Ge3Si4C3 (Cm), neutral C vacancy (site 1 of 3), 30-atom cell by SOGGA → DOS near EF (about ±0.4 eV) 0.196 states/eV per atom
full-Heusler ScPd2Sn, point defect Ti_{Sc}, 1 of 8 replaced by HSE06 hybrid DFT → DOS near EF (about ±0.4 eV) 0.351 states/eV per atom
Ba3Zn4Ga2 (C2/m, #12), point defect Al_{Zn} (next to 2 Ga and 1 Zn), 1 of 12 replaced by r2SCAN meta-GGA (remark: doubtful: the cells may differ in a second way, such as a distortion that only some of them made, so their differences needn't come from the stated change) → DOS near EF (about ±0.4 eV) 0.827 states/eV per atom
Ca5Si2Bi (Fmmm, #69), neutral point defect v_{Si}, supercell size: 32 atoms by DFT-LDA → DOS near EF (about ±0.4 eV) 0.461 states/eV per atom
Pt9Zn2Sn (P4/mmm, #123), point defect Pd_{Pt} (site 2 of 4), 1 of 18 replaced by rVV10 → DOS near EF (about ±0.4 eV) 0.721 states/eV per atom
Ba3ScHf2O9 (P-3m1, #164), point defect Nb_{Hf}, 1 of 4 replaced by DFT (PBEsol) → DOS near EF (about ±0.4 eV) 0.491 states/eV per atom
Sc4SnC2Se (P-6m2, #187), neutral point defect v_{Sc} (site 2 of 2), supercell size: 32 atoms by TM → DOS near EF (about ±0.4 eV) 0.301 states/eV per atom
Ca3Ni4Si4 (I-43m) by DFT-LDA (remark: doubtful: the average over energy may be far from the value at the Fermi level itself, and can even change the other way) → DOS near EF (about ±0.4 eV) 0.542 states/eV per atom